Calculated properties

* Sr2Se3 (C2/c, No. 15): r2SCAN+rVV10 mean atomic volume 28.2 Å³ per atom
* Sn2Zn3PtNi (P63/mmc, No. 194): r2SCAN mean atomic volume 17.0 Å³ per atom
* Cs3RbAu2Bi2 (Pm): r2SCAN+rVV10 mean atomic volume 41.5 Å³ per atom
* AlScLa2 (P4mm, No. 99): r2SCAN mean atomic volume 28.8 Å³ per atom
* Cu3Ni(OH)6Cl2 (R-3m): r2SCAN+U mean atomic volume 10.4 Å³ per atom
* C13H12CuN2O8 (P-1): r2SCAN+rVV10 mean atomic volume 9.4 Å³ per atom
* Pt4Pd5Mn4 (I4/m, No. 87): r2SCAN mean atomic volume 14.9 Å³ per atom
* HfUCs2S6 (R-3m, No. 166): r2SCAN+rVV10 mean atomic volume 28.2 Å³ per atom
* Cu2K2Br5 (Ima2, No. 46): r2SCAN+rVV10 mean atomic volume 28.7 Å³ per atom
* AgP3O8 (C2/m, No. 12): r2SCAN mean atomic volume 11.9 Å³ per atom
* NbRuB3 (Cmcm): r2SCAN mean atomic volume 9.4 Å³ per atom
* Ta2Ti4Ge3C3 (C2/c, No. 15): r2SCAN mean atomic volume 13.5 Å³ per atom
* C18H26N2Se2Sn (C2): r2SCAN+rVV10 mean atomic volume 9.9 Å³ per atom
* PtRh2Ru (I-4m2, No. 119): r2SCAN mean atomic volume 14.0 Å³ per atom
* Zn2NaRb2F7 (I4/mmm, No. 139): r2SCAN mean atomic volume 14.8 Å³ per atom
* Pt3MnTe8 (R-3m, No. 166): r2SCAN+rVV10 mean atomic volume 27.3 Å³ per atom
* AgPt4Ca5 (P4/mmm, No. 123): r2SCAN mean atomic volume 21.6 Å³ per atom
* ScKSe4 (P4/nbm, No. 125): r2SCAN+rVV10 mean atomic volume 24.7 Å³ per atom
* Ni15Fe2Ca2 (R-3m, No. 166): r2SCAN mean atomic volume 12.5 Å³ per atom
* CrMnIr2 (Pmm2): r2SCAN mean atomic volume 13.7 Å³ per atom
* Mo2Ni3P (P63/mmc): r2SCAN mean atomic volume 11.8 Å³ per atom
* KAg5F8 (P1): r2SCAN mean atomic volume 15.2 Å³ per atom
* CaSr2Cs3F9 (P-3m1, No. 164): r2SCAN mean atomic volume 20.5 Å³ per atom
* Cs5Cr2S6 (P1): r2SCAN+rVV10 mean atomic volume 33.6 Å³ per atom